Simulation summary

* Mn substituting for Co at the coincidence interface of Si-terminated CoSi2(111) with N-terminated wurtzite AlN(000-1), most compressed Co site, solute density 1/1.10 nm⁻², coincidence cell 9:13, twist 13.9°, ε(AlN) = 0.7%, 0.7%: r2SCAN (remark: not checked against measurements; an idealized interface, with no sites tried inside the AlN) bulk-to-segregation-site energy difference for the solute, substitutional in bulk CoSi2 as reference (negative = exothermic segregation) 0.03 eV
* Cl-substituted Si site at the coincidence heterointerface of Si-terminated CoSi2(111) with body-centered cubic Ta(110), 1 solute per 1.22 nm², 5:8 surface unit cell match, twist angle 24.7°, Ta strain 0.5% and -1.5%: PBEsol (remark: not checked against measurements; an idealized interface, with no sites tried inside the Ta) minimum segregation energy over all sites, relative to a substitutional site in bulk CoSi2 (negative if bound) -0.82 eV
* W-for-Si substitution at the Σ9 (221)[1-10] symmetric tilt grain boundary in CaF2-structured CoSi2, solute concentration at the boundary of 1 atom/1.27 nm²: RPBE (remark: not checked against measurements; the solute relaxes over 1 Å off that site) minimum segregation energy over all sites, relative to a substitutional site in bulk CoSi2 (negative if bound) -0.88 eV
* substitutional W at a Si site of the coincidence interface joining Si-terminated CoSi2(111) to two graphene layers, area per solute 1.10 nm², commensurate at 3:7 surface cells, twist angle of 10.9°, in-plane strains of 0.1% and 0.1% in the graphene: r2SCAN+rVV10 (remark: not checked against measurements; an idealized interface, with no sites tried inside the graphene) minimum segregation energy over all sites, relative to a substitutional site in bulk CoSi2 (negative if bound) -0.26 eV